Relaxed structures from a DFT study of an ordered alloy with Ti on 1 of 16 Si sites in Si (Fd-3m); neutral Si15Ti cell of symmetry F-43m, in shear on (111) along [11-2]

They can include metastable forms, forms that only their symmetry keeps from distorting, and reference structures, such as a clean host or a free molecule. Many lattices were held, and may come from another functional.

The crystal with its guest (Si15Ti), relaxed in r2SCAN with the lattice free:
{"group": "F-43m", "cell": {"a": 10.986}, "sites": [["Si", "4d", 0.25, 0.25, 0.75], ["Si", "16e", 0.1197, 0.1197, 0.1197], ["Si", "16e", 0.1252, 0.1252, 0.6252], ["Si", "24f", 0, 0, 0.2507], ["Ti", "4c", 0.25, 0.25, 0.25]]}

The crystal with its guest (Si15Ti), relaxed in r2SCAN with its shear strain held at 31.5% and its other strains free:
{"group": "Cm", "cell": {"a": 12.361, "b": 7.939, "c": 8.753, "beta": 133.96}, "sites": [["Si", "2a", 0.0097, 0, 0.4597], ["Si", "2a", 0.3614, 0, 0.1266], ["Si", "2a", 0.3726, 0.5, 0.0981], ["Si", "2a", 0.3942, 0, 0.6521], ["Si", "2a", 0.3991, 0.5, 0.5853], ["Si", "2a", 0.4852, 0, 0.0019], ["Si", "2a", 0.4925, 0, 0.4932], ["Si", "4b", 0.119, 0.2572, 0.1593], ["Si", "4b", 0.1367, 0.2546, 0.6402], ["Si", "4b", 0.221, 0.2486, 0.9873], ["Si", "4b", 0.2667, 0.2569, 0.5325], ["Ti", "2a", 0.4986, 0.5, 0.9443]]}

The crystal with its guest (Si15Ti), relaxed in r2SCAN with its shear strain held at 35% and its other strains free:
{"group": "Cm", "cell": {"a": 12.227, "b": 7.916, "c": 8.636, "beta": 133.74}, "sites": [["Si", "2a", 0.0007, 0, 0.5087], ["Si", "2a", 0.0584, 0.5, 0.5397], ["Si", "2a", 0.2293, 0, 0.876], ["Si", "2a", 0.2404, 0.5, 0.335], ["Si", "2a", 0.2792, 0.5, 0.9052], ["Si", "2a", 0.3268, 0, 0.4254], ["Si", "2a", 0.4763, 0, 0.9964], ["Si", "4b", 0.23, 0.2516, 0.0189], ["Si", "4b", 0.2345, 0.2434, 0.4618], ["Si", "4b", 0.4506, 0.2466, 0.8377], ["Si", "4b", 0.4968, 0.2572, 0.3528], ["Ti", "2a", 0.0651, 0, 0.0713]]}

The crystal with its guest (Si15Ti), relaxed in r2SCAN with its shear strain held at 38.5% and its other strains free:
{"group": "Cm", "cell": {"a": 11.906, "b": 7.724, "c": 8.198, "beta": 132.38}, "sites": [["Si", "2a", 0.0689, 0.5, 0.9839], ["Si", "2a", 0.1206, 0.5, 0.5089], ["Si", "2a", 0.209, 0, 0.1068], ["Si", "2a", 0.2505, 0, 0.7044], ["Si", "2a", 0.3131, 0.5, 0.1128], ["Si", "2a", 0.4214, 0, 0.4939], ["Si", "2a", 0.4879, 0.5, 0.4961], ["Si", "4b", 0.001, 0.2319, 0.6967], ["Si", "4b", 0.0649, 0.2568, 0.1467], ["Si", "4b", 0.2432, 0.251, 0.5361], ["Si", "4b", 0.2994, 0.218, 0.9833], ["Ti", "2a", 0.4116, 0.5, 0.8676]]}

The crystal with its guest (Si15Ti), relaxed in PBEsol with its shear strain held at 15.75% and its other strains free:
{"group": "Cm", "cell": {"a": 12.546, "b": 7.605, "c": 8.097, "beta": 129.32}, "sites": [["Si", "2a", 0.341, 0.5, 0.6272], ["Si", "2a", 0.3683, 0, 0.6503], ["Si", "2a", 0.3767, 0, 0.1582], ["Si", "2a", 0.4466, 0.5, 0.4622], ["Si", "2a", 0.4476, 0.5, 0.0016], ["Si", "2a", 0.4935, 0, 0.5281], ["Si", "2a", 0.494, 0, 0.0195], ["Si", "4b", 0.1115, 0.2363, 0.6518], ["Si", "4b", 0.1134, 0.2373, 0.1352], ["Si", "4b", 0.2202, 0.2364, 0.5002], ["Si", "4b", 0.2656, 0.2884, 0.0433], ["Ti", "2a", 0.1107, 0, 0.892]]}

The crystal with its guest (Si15Ti), relaxed in PBEsol with its shear strain held at 19.25% and its other strains free:
{"group": "Cm", "cell": {"a": 12.432, "b": 7.622, "c": 8.2, "beta": 130.46}, "sites": [["Si", "2a", 0.3341, 0.5, 0.6189], ["Si", "2a", 0.3694, 0, 0.6513], ["Si", "2a", 0.3844, 0, 0.1663], ["Si", "2a", 0.4399, 0.5, 0.9899], ["Si", "2a", 0.4415, 0.5, 0.4591], ["Si", "2a", 0.4964, 0, 0.02], ["Si", "2a", 0.4966, 0, 0.5336], ["Si", "4b", 0.1133, 0.2338, 0.6555], ["Si", "4b", 0.1135, 0.2342, 0.1338], ["Si", "4b", 0.2153, 0.2334, 0.4952], ["Si", "4b", 0.271, 0.2871, 0.0497], ["Ti", "2a", 0.1114, 0, 0.8924]]}

The crystal with its guest (Si15Ti), relaxed in PBEsol with its shear strain held at 22.75% and its other strains free:
{"group": "Cm", "cell": {"a": 12.339, "b": 7.632, "c": 8.306, "beta": 131.69}, "sites": [["Si", "2a", 0.0001, 0.5, 0.5388], ["Si", "2a", 0.3269, 0.5, 0.6103], ["Si", "2a", 0.3722, 0, 0.654], ["Si", "2a", 0.3924, 0, 0.1743], ["Si", "2a", 0.4319, 0.5, 0.9787], ["Si", "2a", 0.4346, 0.5, 0.4538], ["Si", "2a", 0.4998, 0, 0.0224], ["Si", "4b", 0.114, 0.2305, 0.1332], ["Si", "4b", 0.1146, 0.2306, 0.658], ["Si", "4b", 0.211, 0.2299, 0.4912], ["Si", "4b", 0.2754, 0.2855, 0.055], ["Ti", "2a", 0.1119, 0, 0.8929]]}

The crystal with its guest (Si15Ti), relaxed in PBEsol with its shear strain held at 29.75% and its other strains free:
{"group": "Cm", "cell": {"a": 12.144, "b": 7.679, "c": 8.494, "beta": 134.24}, "sites": [["Si", "2a", 0.0048, 0.5, 0.0234], ["Si", "2a", 0.0049, 0.5, 0.5486], ["Si", "2a", 0.3133, 0.5, 0.5954], ["Si", "2a", 0.3722, 0, 0.6536], ["Si", "2a", 0.4119, 0, 0.1933], ["Si", "2a", 0.4196, 0.5, 0.4403], ["Si", "2a", 0.4199, 0.5, 0.9629], ["Si", "4b", 0.1168, 0.2257, 0.6642], ["Si", "4b", 0.1173, 0.2261, 0.1324], ["Si", "4b", 0.1983, 0.2264, 0.4794], ["Si", "4b", 0.2873, 0.2834, 0.0678], ["Ti", "2a", 0.114, 0, 0.8952]]}

The crystal with its guest (Si15Ti), relaxed in PBEsol with its shear strain held at 26.25% and its other strains free:
{"group": "Cm", "cell": {"a": 12.25, "b": 7.648, "c": 8.406, "beta": 132.96}, "sites": [["Si", "2a", 0.0025, 0.5, 0.0236], ["Si", "2a", 0.003, 0.5, 0.544], ["Si", "2a", 0.3202, 0.5, 0.6022], ["Si", "2a", 0.3734, 0, 0.655], ["Si", "2a", 0.4015, 0, 0.1833], ["Si", "2a", 0.4253, 0.5, 0.9693], ["Si", "2a", 0.4273, 0.5, 0.4467], ["Si", "4b", 0.1151, 0.2276, 0.1327], ["Si", "4b", 0.116, 0.2279, 0.661], ["Si", "4b", 0.2055, 0.2275, 0.4861], ["Si", "4b", 0.2804, 0.2842, 0.0612], ["Ti", "2a", 0.1129, 0, 0.8937]]}

The crystal with its guest (Si15Ti), relaxed in RPBE with its shear strain held at 26.25% and its other strains free:
{"group": "Cm", "cell": {"a": 12.359, "b": 8.081, "c": 8.601, "beta": 131.33}, "sites": [["Si", "2a", 0.0133, 0.5, 0.5078], ["Si", "2a", 0.0289, 0.5, 0.0189], ["Si", "2a", 0.0969, 0, 0.8839], ["Si", "2a", 0.1091, 0, 0.3951], ["Si", "2a", 0.1326, 0.5, 0.3766], ["Si", "2a", 0.144, 0.5, 0.8739], ["Si", "2a", 0.4994, 0.5, 0.5334], ["Si", "4b", 0.2491, 0.2396, 0.4831], ["Si", "4b", 0.2655, 0.2362, 0.0049], ["Si", "4b", 0.3758, 0.2469, 0.3664], ["Si", "4b", 0.3859, 0.2293, 0.8476], ["Ti", "2a", 0.423, 0.5, 0.0062]]}

The crystal with its guest (Si15Ti), relaxed in RPBE with its shear strain held at 29.75% and its other strains free:
{"group": "Cm", "cell": {"a": 12.554, "b": 7.994, "c": 8.819, "beta": 133.16}, "sites": [["Si", "2a", 0.0114, 0, 0.5267], ["Si", "2a", 0.0301, 0.5, 0.0352], ["Si", "2a", 0.0329, 0.5, 0.5385], ["Si", "2a", 0.0806, 0, 0.3366], ["Si", "2a", 0.1196, 0, 0.8755], ["Si", "2a", 0.1381, 0.5, 0.3911], ["Si", "2a", 0.1396, 0.5, 0.8978], ["Si", "4b", 0.2456, 0.2303, 0.4759], ["Si", "4b", 0.2802, 0.2404, 0.0317], ["Si", "4b", 0.3829, 0.2433, 0.3838], ["Si", "4b", 0.3838, 0.2246, 0.8393], ["Ti", "2a", 0.3625, 0.5, 0.9372]]}

The crystal with its guest (Si15Ti), relaxed in RPBE with its shear strain held at 33.25% and its other strains free:
{"group": "Cm", "cell": {"a": 12.928, "b": 7.774, "c": 9.162, "beta": 134.43}, "sites": [["Si", "2a", 0.0121, 0.5, 0.0216], ["Si", "2a", 0.359, 0.5, 0.1173], ["Si", "2a", 0.3599, 0, 0.0777], ["Si", "2a", 0.3946, 0, 0.6688], ["Si", "2a", 0.4118, 0.5, 0.6479], ["Si", "2a", 0.4343, 0, 0.4304], ["Si", "2a", 0.4785, 0.5, 0.4629], ["Si", "4b", 0.1032, 0.2654, 0.5913], ["Si", "4b", 0.1288, 0.2405, 0.199], ["Si", "4b", 0.2083, 0.2607, 0.9309], ["Si", "4b", 0.2607, 0.26, 0.547], ["Ti", "2a", 0.1478, 0, 0.0369]]}
